Calculated properties

crystal	space group	case	method	result
SrAg2	-	(110) film, about 8 Å thick, with Zn for the outermost Ag	PBEsol	calculated E_g 0.0 eV
IrNi7Ge2Si6	Pm	neutral Si on the Ge site (next to 1 Ir, 5 Ni and 2 Si), 32-atom cell	r2SCAN	average DOS within approximately ±0.4 eV of the Fermi level 0.276 states/eV per atom
WC-type NbN	P-6m2	neutral vacant Nb site, 36-atom cell, N-rich	MACE-MPA-0 (machine-learned potential)	formation enthalpy 0.3 eV
GaAlN2	P-4m2	(100) surface plane, 7.9 Å film	SevenNet-0 (machine-learned potential)	surface energy γ 1.9 J/m2